Simulation summary

Task: estimate the rev-vdW-DF2 result for the reaction MoO2I2* + H* → MoO2I* + HI* on the Mo(110) surface (remark: this method missed its lab check; no saddle, and the path may rise further).
Answer: peak energy of the proposed reaction pathway with respect to the separately adsorbed reactants 2.26 eV

Task: estimate the scalar-relativistic r2SCAN result for an isolated pair of neutral Be and Sc atoms (lowest electronic state found).
Answer: highest occupied molecular orbital energy at a separation of 1.3 Å -4.13 eV, highest occupied molecular orbital energy at a separation of 1.4 Å -3.99 eV, highest occupied molecular orbital energy at a separation of 1.5 Å -3.69 eV, highest occupied molecular orbital energy at a separation of 1.6 Å -3.48 eV, highest occupied molecular orbital energy at a separation of 1.8 Å -3.40 eV and highest occupied molecular orbital energy at a separation of 2 Å -3.63 eV